First-principles data

La4Te3SeCl4 (space group Fmm2) | rVV10 (remark: doubtful) | electron effective mass: 1.40 m_e
In2CrN3 (space group C2/m) | r2SCAN meta-GGA (remark: doubtful) | electron effective mass: 0.38 m_e
Cu2AgVTe4 (space group P-42m) | r2SCAN meta-GGA (remark: doubtful) | electron effective mass: 2.52 m_e
ordered Hg0.25Mg0.75Te0.25Se0.75 (space group Amm2) | DFT (PBEsol) | electron effective mass: 0.11 m_e